Computed values

orthorhombic SbV3 (Cmcm) was studied in DFT-PBEsol, where its elastic Debye temperature equals 348.5 K.
trigonal CoNb3Ni2Si3 (P3m1) ((0001) plane strained biaxially by -1%) was studied in DFT-r2SCAN (remark: doubtful: the average over energy may be far from the value at the Fermi level itself, and can even change the other way), where its density of states within about 0.2 eV of the Fermi level equals 0.490 states/eV per atom.